Computed values

- Na2NbIO7 (Imma, orthorhombic): HSE06 calculated smallest direct band-gap energy Eg,dir 4.22 eV
- Li10PbHg5Sn4Te20 (I-4, tetragonal): r2SCAN+rVV10 shear modulus of elasticity 11 GPa, E 28 GPa
- Cd2Pd(BF4)2F6 (P-3): HSE06 calculated smallest direct band-gap energy Eg,dir 4.38 eV, calculated Eg (with SOC) 4.34 eV
- K2Zn5Te6 (P-4m2): HSE06 calculated bandgap energy 1.9 eV